Simulation summary

O dangling bond (backed by one Si) near the interface of SiO2 on the polar faces of 4H-SiC, 3.3 Å into the amorphous SiO2 from interface 1, the Si face, (0001), of 4H-SiC against SiO2, total charge 0, reaction: O-H → bare O + H on a nearby anion; RPBE (remark: one path at one site in one model; the products have a lower arrangement; not checked against measurements); ETS − EFS 0.04 eV; reaction energy ΔEr (EFS − EIS) 2.38 eV
β-Si3N4(0001) with 6.0 NH2 and 6.0 NH per nm², etch step (*N)2(*NH)Zr(NH2) + HF(g) → (*N)2(*NH)ZrF + NH3(g) (HF replacing NH2; Zr in place of the reacting Si atom; the site also has a dative bond to *NH), 1.50 nm² cell; HSE06-D3(BJ)//r2SCAN+rVV10 with a ωB97M-V cluster correction (remark: r2SCAN+rVV10 missed its lab check on barriers; a barrierless path may exist; a higher saddle may lie on the way; the saddle covers only a later part of the step; the saddle covers only part of the step; the saddle may be that of another motion); E(TS) − E(adsorbed products) 0.23 eV
amorphous Al2O3 surface with 7.2 OH nm⁻², etch step *Al + *OH + HCl(g) → *Al-Cl + H2O(g) (HCl turning OH into H2O), cell area 1.11 nm²; RPBE//r2SCAN+rVV10 (remark: not checked against measurements; a higher saddle may lie on the way; one patch of a glass that a learned potential made; the saddle covers only a later part of the step; the saddle covers only part of the step; the surface is metastable, as it has a lower form); reverse reaction barrier with the products still adsorbed 0.21 eV
Si(111) with every top Si atom bearing a single H, etch step (*Si)3SiH + Br2(g) → (*Si)2SiHBr + *SiBr (Br2 breaking the Si-Si back bond), cell area 1.15 nm²; RPBE//r2SCAN+rVV10 (remark: r2SCAN+rVV10 missed its lab check on barriers; a ligand bridges two atoms, which the equation doesn't show; a lower path may exist; other bonds change too); Eb,rev 0.27 eV
(2×1) phase of H-capped Si(001), reaction SiH3CH3(g) + H* → SiH2CH3* + H2(g) (exchange with a surface group; the two bonds swap partners) at a surface Ge atom next to Si, simulation cell of area 2.36 nm²; HSE06-D3(BJ)//r2SCAN+rVV10 with a ωB97M-V cluster correction (remark: not checked against measurements; a state may be no true minimum); E(TS) − E(adsorbed products) 2.31 eV
alpha-cristobalite SiO2 (101) surface bearing 4.9 F per square nanometre, ligand transfer F* + AlCl(CH3)2 → Cl* + AlF(CH3)2, which hands Cl to a top Si atom (originally bonded to 3 O and 1 F), cell area 1.63 nm²; ωB97M-V//r2SCAN+rVV10 (remark: r2SCAN+rVV10 missed its lab check on barriers; a higher saddle may lie on the way; the by-product is still bonded; the saddle covers only part of the step); reverse reaction barrier with the products still adsorbed 0.21 eV
GaN(0001) with every outermost Ga singly capped (OH:H2O = 3:1), etch step *Ga + *OH + HCl(g) → *Ga-Cl + H2O(g) (HCl turning OH into H2O), cell area 1.05 nm²; rev-vdW-DF2//r2SCAN+rVV10 (remark: not checked against measurements; a higher saddle may lie on the way; other bonds change too; the polar slab has an unscreened field; the saddle covers only a later part of the step; the saddle covers only part of the step; the saddle may be that of another motion; the surface is metastable, as it has a lower form); reverse reaction barrier with the products still adsorbed 0.09 eV
a C dangling bond (backed by three Si) near the interface of Al2O3 on 4H-SiC(0001), 0.9 Å into the 4H-SiC from interface 2, the C face, (000-1), of 4H-SiC against Al2O3, total charge 0, reaction: C• + H2 → C-H + H; LC-ωPBE (remark: one path at one site in one model; the released atom ends up bonded, not free; the products have a lower arrangement; the same calculation in HSE06 missed its lab check); ETS − EFS 0.40 eV; reaction energy ΔEr (EFS − EIS) -0.31 eV
a Si dangling bond (backed by two O and one Si) near the interface of SiO2 on Si(110), 1.4 Å into the amorphous SiO2 from interface 1, total charge -1, reaction: Si-H + H in a bond of the channel → bare Si + H2; HISS (remark: one path at one site in one model; the bonds that change differ from those named; the products have a lower arrangement; the same calculation in HSE06 missed its lab check); ETS − EFS 0.69 eV; reaction energy ΔEr (EFS − EIS) 1.29 eV
near-interface N dangling bond back-bonded to two Ga and one Al for Si3N4 on polar Al0.25Ga0.75N faces, 1.0 Å into the Al0.25Ga0.75N from interface 2, the N face, (000-1), of Al0.25Ga0.75N against Si3N4, total charge 0, reaction: N-H + H′2 → N-H′ + HH′; RPBE (remark: one path at one site in one model; an end point may not be fully relaxed; the path dips below its end; more than one step, with one saddle converged; not checked against measurements); ETS − EFS 1.60 eV
otherwise H-covered 4H-SiC(000-1) with bilayer steps, reaction Br* + H* → HBr(g) (recombinative desorption) at an atom of a step's edge and the lower terrace's nearest (Si-Br and C-H), 2.62 nm² cell; HSE06-D3(BJ)//r2SCAN+rVV10 (remark: r2SCAN+rVV10 missed its lab check on barriers; a spin crossing wasn't calculated; other bonds change too); reverse activation barrier measured from the adsorbed final state 0.33 eV; max(Ej − Ei) over all states i and later states j of the reaction path, including the desorbed state 4.85 eV
threefold-coordinated As with a dangling bond (bonded to one Al, one Ga and one In) near the interface of Al2O3 on As-terminated (001) In0.5Ga0.5As, 1.0 Å into the In0.5Ga0.5As from interface 2, the lower As-terminated (001) face of In0.5Ga0.5As against Al2O3, total charge +1, reaction: As-H → bare As + H in a nearby bond; DFT (r2SCAN) (remark: one path at one site in one model; the bonds that change differ from those named; an end point may not be fully relaxed; more than one step, with one saddle converged; the products have a lower arrangement; not checked against measurements); ETS − EFS 0.61 eV
normal Si–Si bond in the vicinity of the Si0.75Ge0.25(001)/SiO2 interface (Si0.75Ge0.25 at the in-plane lattice constant of Si), 1.6 Å into the Si0.75Ge0.25 from interface 1, total charge 0, reaction: Si-Si + H2 → Si-H + H-Si; RPBE (remark: one path at one site in one model; not checked against measurements); ETS − EFS 1.37 eV
DB_Si (Ge2O back-bond configuration) near the Si0.75Ge0.25(001)/SiO2/HfO2 interface (Si0.75Ge0.25 at the in-plane lattice constant of Si), 0.4 Å into the Si0.75Ge0.25 from interface 4, the lower (001) face of Si0.75Ge0.25 against SiO2, total charge 0, reaction: Si-H → bare Si + H on a nearby anion; DFT (r2SCAN) (remark: one path at one site in one model; the end is hardly a minimum; the products have a lower arrangement; the same calculation in HSE06 missed its lab check); ETS − EFS 0.01 eV; reaction energy ΔEr (EFS − EIS) 2.59 eV
an O vacancy near the interface of amorphous HfO2 on amorphous InGaZnO4, 2.0 Å into the amorphous InGaZnO4 from interface 2, total charge +2, reaction: H in the O vacancy + H on a nearby anion → the vacancy + H2; DFT (r2SCAN) (remark: one path at one site in one model; an end point may not be fully relaxed; a higher saddle may be missing; not checked against measurements); ETS − EFS 0.82 eV
Ge_2O≡Ge dangling bond near the Ge(001)/Al2O3 interface, 0.3 Å into the Ge from interface 2, the lower (001) face of Ge against Al2O3, total charge 0, reaction: Ge• + HF → Ge-F + H; HISS (remark: one path at one site in one model; the released atom ends up bonded, not free; not checked against measurements); ETS − EFS 0.22 eV
aminated m-HfO2(001) with 3.8 bridging NH2 and 3.8 bridging OH per nm², etch step *Hf + *OH + HCl(g) + H2O(g) → *Hf-Cl + H2O(g) + H2O(g) (HCl turning OH into H2O, with H2O as the proton's relay), cell area 1.06 nm²; ωB97M-V//r2SCAN+rVV10 (remark: not checked against measurements; a barrierless path may exist; other bonds change too; the surface is metastable, as it has a lower form); reverse reaction barrier with the products still adsorbed 1.29 eV; largest cumulative energy rise from any state to a later one on the reaction and desorption pathway 2.74 eV
N DB with three Ga back bonds near the Al2O3/(0001) GaN interface, 1.1 Å into the GaN from interface 2, the N face, (000-1), of GaN against Al2O3, total charge +1, reaction: among the atoms of N-H + H on an anion, a step that breaks N-H and O-H and forms N-H, Al-O and O-H; HISS (remark: one path at one site in one model; a more direct path may be much lower; not checked against measurements); ETS − EFS 1.91 eV
near-interfacial V_O in an amorphous HfO2/In3GaZn2O8 bilayer, both layers amorphous, 1.2 Å into the amorphous In3GaZn2O8 from interface 1, total charge +2, reaction: H in the O vacancy + H on a nearby anion → the vacancy + H2; hybrid DFT (HSE06) (remark: one path at one site in one model; the H2 is bound to the site; the end is hardly a minimum; not checked against measurements); ETS − EFS 0.03 eV; reaction energy ΔEr (EFS − EIS) 2.54 eV
a Si dangling bond (backed by three Si) near the interface of Si2N2O on Si(001), 1.0 Å into the Si from interface 2, total charge 0, reaction: Si• + H2 → Si-H + H; RPBE (remark: one path at one site in one model; the released atom ends up bonded, not free; an end point may not be fully relaxed; the path dips below its end; the same calculation in HSE06 missed its lab check); ETS − EFS 0.91 eV; reaction energy ΔEr (EFS − EIS) -0.10 eV
intact Zn–O bond near the amorphous HfO2/amorphous InGa3Zn2O8 interface, 0.3 Å into the amorphous HfO2 from interface 1, total charge 0, reaction: Zn-O + H2 → Zn-H + H-O; HISS (remark: one path at one site in one model; the bonds that change differ from those named; an end point may not be fully relaxed; may include a change elsewhere in the stack; the end differs between HSE06 and r2SCAN; not checked against measurements); ETS − EFS 0.56 eV; reaction energy ΔEr (EFS − EIS) -0.43 eV
regular network O atom close to the interface of amorphous HfO2 on amorphous In2O3, 6.5 Å into the amorphous In2O3 from interface 2, total charge +1, reaction: O-H → H on another O, sought towards the channel's middle; hybrid DFT (HSE06) (remark: one path at one site in one model; may include a change elsewhere in the stack; not checked against measurements); ETS − EFS 1.05 eV
near-interfacial V_O in an amorphous HfO2/InGaZn4O7 bilayer, both layers amorphous, 6.6 Å into the amorphous InGaZn4O7 from interface 2, total charge +1, reaction: H in the O vacancy → the vacancy + H on a nearby anion; hybrid DFT (HSE06) (remark: one path at one site in one model; an end point may not be fully relaxed; the products have a lower arrangement; not checked against measurements); ETS − EFS 1.03 eV
clean (110) surface of Mo, reaction MoCl4* → MoCl3* + Cl* (further dissociation; following MoCl5 → MoCl4* + Cl*; the grafted Mo is bonded to four Mo of the surface), surface supercell of 1.12 nm²; rev-vdW-DF2//r2SCAN+rVV10 (remark: not checked against measurements; other bonds change too); energy barrier of the reverse step 0.69 eV